When HCOOH* → COOH* + H* on Ru(10-15) precovered with 2.2 tmm nm⁻² (1.35 nm² cell, tmm: trimethylenemethane) is calculated with RPBE//rev-vdW-DF2 (remark: the layer has a lower arrangement that the search missed; the barrier may be too high, as the path starts above the reactants' lowest state; counts from the reactant's rearranged layer; the top may be too high, as its layer is in a higher form than the reactant's; the search may have missed a lower arrangement of the layer; the clean surface's value is doubtful), the transition-state energy relative to that on the clean surface, both referenced to the gas phase is 0.47 eV.